Calculated properties

r2SCAN meta-GGA run on scandium iron silicide (ScFe4Si2) (space group Pnnm), (210) face finished: γ_surf = 2.27 J/m^2
r2SCAN+DMFT at 600 K with no U on the anions run on lithium rhenium oxide (Li5ReO5) (space group C2/m) (remark: as a metal, which may be false) finished: optical spectral weight ratio SW_DMFT/SW_band (0.5 eV cutoff) = 75 %, T_vis of a 10 nm film from DMFT = 94.6 %, solar absorptivity of the planar metal surface from dynamical mean-field theory = 72 %, optical absorption coefficient α at λ = 633 nm (DMFT) = 2.9 per μm, 633 nm optical reflectivity within DMFT = 28 %, paramagnetic gap from the DMFT optics calculation = 0.0 eV
r2SCAN meta-GGA run on HfRuGa intermetallic (space group P-62m), (21-30) face finished: γ_surf = 2.01 J/m^2
HSE06 hybrid DFT run on half-Heusler NbRuSb (space group F-43m) finished: computed band gap = 1.00 eV
Boltzmann equation in r2SCAN run on Hf2N2S (space group Immm) finished: fractional contribution of intermode tunnelling to κ_ph at T = 300 K from the phonon Boltzmann equation in r2SCAN = 0.79 %, κ_L anisotropy (max/min) at 300 K from the r²SCAN phonon BTE = 2.30, lattice thermal conductivity along the least conductive direction at 300 K (BTE, r2SCAN) = 8.74 W/m·K, average phonon linewidth-to-frequency ratio at 300 K from the Boltzmann transport equation with r2SCAN = 1.42 %, r2SCAN BTE lattice thermal conductivity at 300 K, averaged over x, y and z = 15.70 W/m·K
r2SCAN+rVV10 run on sodium cadmium phosphide (NaCd4P3) (space group R-3m) finished: formation enthalpy = -0.25 eV/atom
r2SCAN+rVV10 run on GeAsTe2 (space group P4/mmm) finished: a-axis plasma energy ħω_p = 7.72 eV, Drude plasma frequency for E ∥ b = 7.94 eV, c-axis plasma energy ħω_p = 7.94 eV, maximum plasma frequency over all directions = 7.94 eV
DFT (PBEsol) run on ThGeSe (space group I4/mmm) finished: electron-phonon-coupling-weighted log-average phonon energy = 9.9 meV, defect-free London length λ_L = 59 nm, clean-limit coherence length = 1684 nm, superconducting gap variation over the Fermi surface = 156 %, electron–phonon coupling constant times mean square phonon energy = 69 meV²
r2SCAN+rVV10 run on Zn2SiTe4 (space group I-4) finished: volume per atom = 29.1 A^3/atom
r2SCAN meta-GGA run on neodymium gadolinium aluminum oxide (Nd3GdAl4O12) (space group Pm), (001) face finished: γ_surf = 1.81 J/m^2
r2SCANh run on CuZn2AlTe4 (space group I-42m) finished: static dielectric constant ε_0 = 9.8
Boltzmann equation in r2SCAN run on La3SbN2 (space group P21/m), temperature: 300 finished: r2SCAN BTE lattice thermal conductivity at 300 K, averaged over x, y and z = 2.36 W/m·K, lattice thermal conductivity along the least conductive direction at 300 K (BTE, r2SCAN) = 1.05 W/m·K, κ_L anisotropy (max/min) at 300 K from the r²SCAN phonon BTE = 4.27, average phonon linewidth-to-frequency ratio at 300 K from the Boltzmann transport equation with r2SCAN = 1.80 %, fractional contribution of intermode tunnelling to κ_ph at T = 300 K from the phonon Boltzmann equation in r2SCAN = 6.43 %
r2SCAN meta-GGA run on palladium aluminum antimonide (Pd5AlSb) (space group P4/mmm), (100) face finished: E_vac − E_F = 4.56 eV
Boltzmann transport at a constant relaxation time (r2SCAN's bands fitted to HSE06's, with spin-orbit coupling) run on Cu2ZnSiTe4 (space group I-4), temperature: 600, bands: hse06, doping: 19 finished: Seebeck coefficient at 600 K and an electron concentration of 10¹⁹ cm⁻³ in the constant relaxation time approximation = -318 uV/K, conductivity mass of electrons (n = 10¹⁹ cm⁻³, T = 600 K) = 0.38 m₀, Fermi surface complexity factor at an electron concentration of 10¹⁹ cm⁻³ and 600 K = 1.9, power factor S²σ at optimal electron doping at 600 K for a relaxation time of 10 fs = 16.5 μW/(cm K²), maximum n-type power factor along the best axis at 600 K (τ = 10 fs) = 23.8 μW/(cm K²), n-type PF_best/PF_worst at 600 K and the optimal doping for the best axis = 4.9
HSE06+D3 run on sodium palladium selenide (Na2PdSe2) (space group Cmc21) finished: computed direct gap E_g^dir = 2.21 eV, crystal density = 4.96 g cm⁻³, E_hull (compound itself excluded from the hull) = -43 meV atom⁻¹
r2SCAN meta-GGA run on tantalum gallium silicide (Ta4GaSi) (space group I422), (112) face finished: E_vac − E_F = 4.05 eV
r2SCAN+rVV10 run on Rb2MgGeTe4 (space group I-42m) finished: formation enthalpy = -0.86 eV/atom
r2SCAN meta-GGA run on ruthenium tantalum oxide (RuTaO4) (space group C2/m) finished: formation enthalpy = -2.14 eV/atom
r2SCAN+rVV10 run on Nd2GeBr2 (space group P-3m1) finished: r2SCAN-BTE phonon thermal conductivity at 300 K, maximised over all directions = 7.36 W/m·K
r2SCAN meta-GGA run on zirconium nitride (Zr5N4) (space group I4/m) finished: magnetization M = 0.00 μB/atom
derived from AMSET without the carriers' screening of phonons (r2SCAN's bands fitted to HSE06's, with spin-orbit coupling), and from the phonons' Boltzmann equation (r2SCAN+rVV10) run on magnesium mercury sulfide (MgHg2S3) (space group Imm2) finished: maximum p-type thermoelectric figure of merit at 600 K (κ_L scaled from 300 K) = 0.68
r2SCAN meta-GGA run on sodium yttrium tungsten oxide (NaYW2O8) (space group I-4) finished: crystal density = 6.66 g cm⁻³, E_hull (compound itself excluded from the hull) = -25 meV atom⁻¹, atomization energy per atom = 6.40 eV/atom
HSEsol run on Sb2TeBr (space group R-3m) finished: magnetization M = 0.00 μB/atom
r2SCAN meta-GGA run on lanthanum arsenide (LaAs2) (space group P21/c), (11-1) face finished: γ_surf = 0.74 J/m^2